* Ba2LaNbO6 (No. 12), hydrogen incorporated on the oxygen sublattice (5-fold site), 1 in every 24 substituted: r2SCAN meta-GGA lattice parameter a 10.53 Å, lattice parameter b 6.097 Å, cell parameter along the c axis 6.167 Å, mean distance between the dopant and the closest atom 2.104 Å, relative variation of the volume per atom 0.248 %
* PSbSnZn (No. 24), indium incorporated on the tin sublattice, 1 in every 8 substituted: r2SCAN meta-GGA lattice parameter a 5.924 Å, lattice parameter b 5.942 Å, cell parameter along the c axis 12.15 Å, mean dopant-site bond length (CN = 4) 2.697 Å, relative variation of the volume per atom -0.342 %